compound	symmetry	system	theory	remark	result
Mn2Co4PbSb	P4/mmm, no. 123	-	r2SCAN	-	net magnetization 1.39 Bohr magnetons per atom
SrLaAg10	Pmmm, no. 47	palladium substitutional on silver (PdAg) (site 2 of 5), site fraction 1/20	HSE06	-	average DOS within approximately ±0.4 eV of the Fermi level 0.403 states/eV per atom
CuGe2As3 (010) surface	Cc, no. 9	t_film = 17.8 Å	HSEsol	doubtful	vacuum work function 4.74 eV
LaYO3	P-6m2, no. 187	zirconium substitutional on lanthanum (ZrLa), site fraction 1/6	r2SCAN	-	substitution energy E_sub 0.51 eV